cubic CdF₂(111) on orthorhombic MoO₃(100), lattice match 2
functional: r2SCAN+rVV10
W_sep: 0.185 J/m²
shortest interatomic distance across the interface: 2.67 Å
interface dipole: 0.149 eV

orthorhombic barium lead titanium oxide Ba₄PbTi₃O₁₂ (space group No. 44)
functional: r2SCAN
mean atomic volume: 13.6 Å³ per atom

pyroxene-type BiGaO₃(001) with an orthorhombic Y₃TaO₇(010) overlayer
functional: r2SCAN+rVV10 with HSE06 band edges
band offset VBM(Y₃TaO₇) − VBM(BiGaO₃): -0.493 eV
band offset CBM(Y₃TaO₇) − CBM(BiGaO₃): 1.63 eV

cubic KMgF₃(100) on tetragonal BaMoO₄(001)
functional: r2SCAN+rVV10
W_sep: 0.887 J/m²
shortest interatomic distance across the interface: 2.16 Å
interface dipole: 0.551 eV

Mn7Ni8Be (space group Pm-3m)
functional: r2SCAN
magnetic moment: 2.11 μB/atom

hexagonal Ru(0001) on bcc Mo(100)
functional: r2SCAN+rVV10
W_sep: 5.12 J/m²
shortest interatomic distance across the interface: 2.51 Å
contact potential difference: 1.10 eV

cubic Sr₃SnO(100) on cubic YB₁₂(100)
functional: r2SCAN+rVV10
W_sep: 2.23 J/m²
shortest interatomic distance across the interface: 1.55 Å
contact potential difference: -2.24 eV

CsCl-type TbZn(110) on rock-salt MgO(100)
functional: r2SCAN+rVV10 with HSE06 band edges
remark: this method failed a lab check: a barrier's change between two metals on one substrate; 4f levels left out
n-type Schottky barrier height: 2.12 eV
p-type Schottky barrier height: 4.57 eV

orthorhombic PtSi(100) on rock-salt MgO(100)
functional: r2SCAN+rVV10 with HSE06 band edges
remark: this method failed a lab check: a barrier's change between two metals on one substrate
n-type Schottky barrier height: 2.53 eV
p-type Schottky barrier height: 4.16 eV

α2-Ti₃Al(0001) on cubic NaBr(100)
functional: r2SCAN+rVV10
remark: this method failed a lab check: work of separation
W_sep: 0.558 J/m²

orthorhombic V₂SiO₄ (space group No. 74)
functional: r2SCAN
largest local moment: 2.11 μ_B
magnetic polarization J: 0.00 T
ferromagnetic stabilization energy relative to the lowest competing magnetic order: -350 meV per magnetic atom

orthorhombic CaCl₂(010) on cubic PbS(100)
functional: r2SCAN+rVV10
W_sep: 0.348 J/m²
shortest interatomic distance across the interface: 2.82 Å
interface dipole: 1.60 eV